The (100) facet of CrNa3O4 [I-42m, #121] (7.5 Å film) was studied in r2SCAN meta-GGA, where its net magnetization equals 0.12 μ_B/atom.
Within HSE06 hybrid DFT, a (10-10) film of Zr6AlAs2 (about 13 Å thick (on the ordered crystal's own axes), with Ti for the outermost Zr) is found to have a net magnetization of 0.19 μ_B/atom.
Within DFT-LDA, a sheet of ZnMoF6 [C2/m] (1 layer) is found to have a net magnetization of 0.25 μ_B/atom.
Within HSE06 hybrid DFT, the (100) facet of Ni2Co7Ir [C2/m, #12] (6.2 Å film) is found to have a net magnetization of 1.64 μ_B/atom.